{"formula": "gaseous Fe(CO)3(PF3)", "case": "name: tricarbonyl(trifluorophosphine)iron", "xc": "G0W0@ωB97X-D3(BJ)//ωB97X-D3(BJ)", "remark": "not checked against measurements; a ground state's spin is unsure", "EB of occupied level 13 (numbered from the HOMO, degenerate levels grouped) [eV]": 16.1, "EB of occupied level 14 (numbered from the HOMO, degenerate levels grouped) [eV]": 16.4, "EB of occupied level 15 (numbered from the HOMO, degenerate levels grouped) [eV]": 16.7, "EB of occupied level 16 (numbered from the HOMO, degenerate levels grouped) [eV]": 17.3, "EB of occupied level 17 (numbered from the HOMO, degenerate levels grouped) [eV]": 18.5, "EB of occupied level 18 (numbered from the HOMO, degenerate levels grouped) [eV]": 19.2}